formula & space group & system & method & remark & result \\
\hline
Cu2GaAlSe4 & I-4 & gap: HSE06, wavelength: 193, period: 100, width: 30, height: 150 & an index that was given by hand & with an index that was given by hand & wire-grid extinction ratio at 193 nm 27.8 dB; wire-grid transmittance at 193 nm 28 %; film's refractive index n at 193 nm 2.15; film's extinction coefficient k at 193 nm 1.82 \\
YAuAl & Pnma & gap: HSE06, wavelength: 193, period: 100, width: 30, height: 150 & Meep, on r2SCAN & - & wire-grid extinction ratio at 193 nm 19.6 dB; wire-grid transmittance at 193 nm 30 % \\